Within SevenNet-l3i5 (machine-learned potential), NiGe (space group F-43m) is found to have a formation energy per atom of 0.2 eV atom⁻¹. ordered Ge$_{0.375}$Si$_{0.625}$ (space group Cm, no. 8) (+1% uniaxial strain along [100]) was studied in LDA, where its m$_{e}$* equals 0.27 mₑ.